{"formula": "CuMo2Cl7", "sg": "P-1", "xc": "r2SCAN", "highest magnetic moment on any atom [μ_B]": 1.96, "magnetisation μ0M [T]": 0.00, "energy of the lowest non-ferromagnetic order relative to the ferromagnetic state [meV per magnetic atom]": -35}
{"formula": "KTcO2F", "sg": "P4/mmm", "xc": "r2SCAN", "highest magnetic moment on any atom [μ_B]": 1.31, "magnetisation μ0M [T]": 0.00, "Fermi-level spin polarization magnitude [%]": 0.0, "energy of the lowest non-ferromagnetic order relative to the ferromagnetic state [meV per magnetic atom]": -232}
{"formula": "Na2CoS2", "sg": "Ibam", "xc": "r2SCAN", "highest magnetic moment on any atom [μ_B]": 2.18, "magnetisation μ0M [T]": 0.00, "energy of the lowest non-ferromagnetic order relative to the ferromagnetic state [meV per magnetic atom]": -125}
{"formula": "UB2C", "sg": "R-3m", "xc": "PBE", "highest magnetic moment on any atom [μ_B]": 1.56, "magnetisation μ0M [T]": 0.47, "Fermi-level spin polarization magnitude [%]": 31, "energy of the lowest non-ferromagnetic order relative to the ferromagnetic state [meV per magnetic atom]": 48}
{"formula": "LuMgV2O6", "sg": "Pc", "xc": "r2SCAN+U", "highest magnetic moment on any atom [μ_B]": 1.38, "magnetisation μ0M [T]": 0.00, "energy of the lowest non-ferromagnetic order relative to the ferromagnetic state [meV per magnetic atom]": -8}
{"formula": "Ti3AsTe2", "sg": "R-3m", "xc": "r2SCAN+rVV10", "highest magnetic moment on any atom [μ_B]": 1.11, "magnetisation μ0M [T]": 0.00, "Fermi-level spin polarization magnitude [%]": 0.0, "energy of the lowest non-ferromagnetic order relative to the ferromagnetic state [meV per magnetic atom]": -77}
{"formula": "CdTcBr6", "sg": "P312", "xc": "r2SCAN+rVV10", "highest magnetic moment on any atom [μ_B]": 2.17, "magnetisation μ0M [T]": 0.00, "energy of the lowest non-ferromagnetic order relative to the ferromagnetic state [meV per magnetic atom]": -18}
{"formula": "NaMn2Cl6", "sg": "C2/m", "xc": "r2SCAN+U", "highest magnetic moment on any atom [μ_B]": 4.17, "magnetisation μ0M [T]": 0.49, "energy of the lowest non-ferromagnetic order relative to the ferromagnetic state [meV per magnetic atom]": 4}
{"formula": "iron(III) iodide (FeI3)", "sg": "C2/m", "xc": "r2SCAN+rVV10", "highest magnetic moment on any atom [μ_B]": 3.61, "magnetisation μ0M [T]": 0.00, "energy of the lowest non-ferromagnetic order relative to the ferromagnetic state [meV per magnetic atom]": -105.1}
{"formula": "Ba2BiNiO6", "sg": "R-3m", "xc": "r2SCAN+U", "highest magnetic moment on any atom [μ_B]": 1.66, "magnetisation μ0M [T]": 0.00, "energy of the lowest non-ferromagnetic order relative to the ferromagnetic state [meV per magnetic atom]": -35}
{"formula": "Mn2FeZnC", "sg": "P4/mmm", "xc": "r2SCAN", "highest magnetic moment on any atom [μ_B]": 2.96, "magnetisation μ0M [T]": 0.00, "Fermi-level spin polarization magnitude [%]": 0.0, "energy of the lowest non-ferromagnetic order relative to the ferromagnetic state [meV per magnetic atom]": -17}
{"formula": "K2CuMnCl6", "sg": "P4/mnc", "xc": "r2SCAN+U+rVV10", "highest magnetic moment on any atom [μ_B]": 4.33, "magnetisation μ0M [T]": 0.20, "energy of the lowest non-ferromagnetic order relative to the ferromagnetic state [meV per magnetic atom]": 1}
{"formula": "NaNi2SbO6", "sg": "C2/m", "xc": "r2SCAN+U", "highest magnetic moment on any atom [μ_B]": 1.00, "magnetisation μ0M [T]": 0.00, "energy of the lowest non-ferromagnetic order relative to the ferromagnetic state [meV per magnetic atom]": -3}
{"formula": "Cu3Mn2In3Te8", "sg": "C2", "xc": "r2SCAN", "highest magnetic moment on any atom [μ_B]": 4.35, "magnetisation μ0M [T]": 0.00, "energy of the lowest non-ferromagnetic order relative to the ferromagnetic state [meV per magnetic atom]": -11}
{"formula": "Cs2CrCl6", "sg": "Fm-3m", "xc": "r2SCAN+U+rVV10", "highest magnetic moment on any atom [μ_B]": 2.06, "magnetisation μ0M [T]": 0.09, "energy of the lowest non-ferromagnetic order relative to the ferromagnetic state [meV per magnetic atom]": 1}
{"formula": "ZnMnS2", "sg": "P3m1", "xc": "r2SCAN+rVV10", "highest magnetic moment on any atom [μ_B]": 4.09, "magnetisation μ0M [T]": 0.00, "energy of the lowest non-ferromagnetic order relative to the ferromagnetic state [meV per magnetic atom]": -140}
{"formula": "lithium ferrite (LiFe5O8)", "sg": "F-43m", "xc": "r2SCAN", "highest magnetic moment on any atom [μ_B]": 3.86, "magnetisation μ0M [T]": 1.20, "energy of the lowest non-ferromagnetic order relative to the ferromagnetic state [meV per magnetic atom]": -191, "measured": "LiFe5O8 (spinel): saturation magnetisation 0.375 T"}
{"formula": "SrCu2ZnO4", "sg": "P4/mmm", "xc": "HSE06", "highest magnetic moment on any atom [μ_B]": 0.67, "magnetisation μ0M [T]": 0.00}
{"formula": "Ni2CoO2(BO3)", "sg": "P2/m", "xc": "r2SCAN", "highest magnetic moment on any atom [μ_B]": 1.62, "magnetisation μ0M [T]": 0.00, "energy of the lowest non-ferromagnetic order relative to the ferromagnetic state [meV per magnetic atom]": -9}
{"formula": "Rb3CoO3(O2)", "sg": "P21/m", "xc": "r2SCAN+U", "highest magnetic moment on any atom [μ_B]": 2.12, "magnetisation μ0M [T]": 0.00, "energy of the lowest non-ferromagnetic order relative to the ferromagnetic state [meV per magnetic atom]": -32.4}
{"formula": "Na2Ag2F13", "sg": "P1", "xc": "r2SCAN", "highest magnetic moment on any atom [μ_B]": 0.73, "magnetisation μ0M [T]": 0.05, "energy of the lowest non-ferromagnetic order relative to the ferromagnetic state [meV per magnetic atom]": 0.0}
{"formula": "MnFeCl6", "sg": "P31", "xc": "r2SCAN+U+rVV10", "highest magnetic moment on any atom [μ_B]": 3.96, "magnetisation μ0M [T]": 0.07, "energy of the lowest non-ferromagnetic order relative to the ferromagnetic state [meV per magnetic atom]": -78}
{"formula": "Fe3Co4Si", "sg": "I4/mmm", "xc": "r2SCAN", "highest magnetic moment on any atom [μ_B]": 3.13, "magnetisation μ0M [T]": 2.04, "Fermi-level spin polarization magnitude [%]": 26, "energy of the lowest non-ferromagnetic order relative to the ferromagnetic state [meV per magnetic atom]": 201}
{"formula": "Sr3NiH2O3", "sg": "P4/mmm", "xc": "r2SCAN", "highest magnetic moment on any atom [μ_B]": 1.12, "magnetisation μ0M [T]": 0.00, "energy of the lowest non-ferromagnetic order relative to the ferromagnetic state [meV per magnetic atom]": -266}
{"formula": "Lu2Ni14As3", "sg": "R32", "xc": "r2SCAN", "highest magnetic moment on any atom [μ_B]": 0.39, "magnetisation μ0M [T]": 0.11, "Fermi-level spin polarization magnitude [%]": 35, "energy of the lowest non-ferromagnetic order relative to the ferromagnetic state [meV per magnetic atom]": 6}
{"formula": "TlCrO2", "sg": "R-3m", "xc": "r2SCAN+rVV10", "highest magnetic moment on any atom [μ_B]": 2.37, "magnetisation μ0M [T]": 0.64, "Fermi-level spin polarization magnitude [%]": 77, "energy of the lowest non-ferromagnetic order relative to the ferromagnetic state [meV per magnetic atom]": 4.1}
{"formula": "Cs4LiNi3O8", "sg": "Amm2", "xc": "r2SCAN", "remark": "the magnetic order is undecided", "highest magnetic moment on any atom [μ_B]": 0.90, "magnetisation μ0M [T]": 0.00, "energy of the lowest non-ferromagnetic order relative to the ferromagnetic state [meV per magnetic atom]": -1}
{"formula": "EuPb3", "sg": "Pm-3m", "xc": "r2SCAN", "highest magnetic moment on any atom [μ_B]": 6.91, "magnetisation μ0M [T]": 0.00, "Fermi-level spin polarization magnitude [%]": 0.0, "energy of the lowest non-ferromagnetic order relative to the ferromagnetic state [meV per magnetic atom]": -21}
{"formula": "Ta6Fe2Ni", "sg": "I4/mcm", "xc": "r2SCAN", "highest magnetic moment on any atom [μ_B]": 1.11, "magnetisation μ0M [T]": 0.00, "Fermi-level spin polarization magnitude [%]": 0.0, "energy of the lowest non-ferromagnetic order relative to the ferromagnetic state [meV per magnetic atom]": -26}
{"formula": "CrHf2O6", "sg": "P42/mnm", "xc": "PBE", "highest magnetic moment on any atom [μ_B]": 1.72, "magnetisation μ0M [T]": 0.22, "Fermi-level spin polarization magnitude [%]": 100, "energy of the lowest non-ferromagnetic order relative to the ferromagnetic state [meV per magnetic atom]": 11}
{"formula": "Mn16O31", "sg": "Cm", "xc": "r2SCAN+U", "remark": "the magnetic order is undecided", "highest magnetic moment on any atom [μ_B]": 3.22, "magnetisation μ0M [T]": 1.06, "energy of the lowest non-ferromagnetic order relative to the ferromagnetic state [meV per magnetic atom]": -4}
{"formula": "GdBrCl", "sg": "P63mc", "xc": "r2SCAN+rVV10", "highest magnetic moment on any atom [μ_B]": 7.30, "magnetisation μ0M [T]": 0.00, "energy of the lowest non-ferromagnetic order relative to the ferromagnetic state [meV per magnetic atom]": -1.4}